Simulation summary

formula; system; theory; remark; transition-state energy relative to the separated reactants [eV]; activation energy E_a referenced to the adsorbed state [eV]; transition-state energy difference between the inhibited and uninhibited surfaces (inhibited − uninhibited, each at its best site) [eV]
clean W(110); "reaction Hf(NMe2)4 → Hf(NMe2)3* + NMe2* (Hf(NMe2)4 = tetrakis(dimethylamido)hafnium) at a full inhibitor layer of butylamine (bound by BuNH2 → C4H10N* + ½ H2; 6.1 per nm²), lateral cell area: 1.48 nm²"; rev-vdW-DF2//r2SCAN+rVV10; "not checked against measurements; a surface atom is drawn up, over an unknown barrier; from a constrained structure, not a true saddle"; 9.27; 9.78; 12.27